Calculated properties

According to HSE06, monoclinic Cd7S5Se2 [C2/m] has a calculated minimum direct energy gap of 1.078 eV.
According to LAK, TiSnPt10P2 [I4/mmm] has a DOS near E_F (about ±0.4 eV) of 0.471 states/eV per atom.
At the HSE06 level, CaInSn [P63/mmc] shows a lowest optical phonon frequency at Γ (imaginary shown as negative) of -68.80 1/cm.
According to r²SCAN, chalcopyrite magnesium germanium diphosphide has an average volume per atom of 22 Å^3/atom.